Crystal	Space group	System	Method	Theoretical electronic band gap [eV]
rhombohedral TlHF₂	R3̄m	+1% strain along the [0001] axis, no transverse cell relaxation	DD-r2SCANH	6.93
tetragonal Na₂Mg₂AsSb	P4mm	-	LDA	0.72
monoclinic AlBN₂	Cm	(010)-plane biaxial strain: +1%	LDA	2.20
rhombohedral SrAu₂In	R3̄m	-	HSE06	0.00
rhombohedral barium zinc oxide	R3̄m	external pressure of 3 GPa	HSE06	3.90
hexagonal Sc₃Au₂Sn₃	P6̄2m	-	AM05	0.00
tetragonal AlB₂As₃	I4̄m2	external pressure of 10 GPa	HSE06	1.15
HfZrGeN	P-6m2	-	HSE06	0.00